First-principles data

Formula & Theory & Remark & Γ_hop per path for step descent at 25 °C [s⁻¹] & Γ_hop per path for step descent at 100 °C [s⁻¹] & Γ_hop per path for step descent at 250 °C [s⁻¹] & Γ_hop per path for step descent at 400 °C [s⁻¹] \\
\hline
isolated Ir adatom at an Cu-alloyed B-type step edge on Ir(111) (Cu in alternate edge sites) & transition-state theory on r2SCAN+rVV10 & this method missed its lab check on barriers; the adatom is metastable, as it's lower once it enters or rearranges the surface; the added element's arrangement is assumed & 1.7e-10 & 4.7e-06 & 0.56 & 360 \\
isolated Ru adatom at the A step of stepped Ru(0001), the step having a square microfacet and Ta in every third edge site & transition-state theory on r2SCAN+rVV10 with PBEsol's prefactor & this method missed its lab check on barriers; the program warned about an electronic state; the slab's magnetism may be an artefact; the added element's arrangement is assumed & 1.5e-05 & 0.046 & 440 & 71000 \\
a single Ru adatom at a B step (with a triangular microfacet) of Rh(111) & transition-state theory on PBEsol & the same calculation in r2SCAN+rVV10 missed its lab check on barriers; the adatom is metastable, as it's lower once it enters or rearranges the surface; functionals disagree on its spin & 120000 & 3.3e+06 & 1.4e+08 & 1.1e+09 \\
Co monomer at a close-packed step on Cu(100) & transition-state theory on r2SCAN+rVV10 & this method missed its lab check on barriers & 5.8e-05 & 0.14 & 1000 & 140000 \\
Ti monomer at a close-packed step on Mo(110) & transition-state theory on RPBE with r2SCAN+rVV10's prefactor & the same calculation in r2SCAN+rVV10 missed its lab check on barriers & 3.8e-09 & 6.6e-05 & 4.5 & 2200 \\
Rh monomer at a close-packed step on W(110) & transition-state theory on RPBE with r2SCAN+rVV10's prefactor & the same calculation in r2SCAN+rVV10 missed its lab check on barriers & 1.8e-06 & 0.0073 & 95 & 18000 \\
lone Co adatom at an A-type step edge on the Co(0001) surface & transition-state theory on RPBE & the same calculation in r2SCAN+rVV10 missed its lab check on barriers & 19 & 3400 & 1.3e+06 & 3.4e+07 \\